1. MgTe2Zn in Cm, monoclinic, Cm ordered phase, 54% dissimilar pairs: DFT (LDA) average volume per atom 30.1 Å³ per atom